Simulation summary

BiSb3Te6 (R3m), +2.4% uniaxial strain along [1-100]
functional: PBE+D3(BJ)
lattice constant a: 4.374 Å
lattice parameter c: 59.27 Å
density: 6.902 g/cc
avg. NN distance rNN: 3.053 Å
minimum first-shell coordination distance d_min of Bi: 3.063 Å
first-shell Bi bond distance (max.): 3.241 Å

Y2TaNbO8 (C2), +2.25% biaxial strain in the (010) plane, other dimensions held
functional: GGA-PBE
remark: doubtful
total energy per atom referenced to zero strain: 13.70 meV atom⁻¹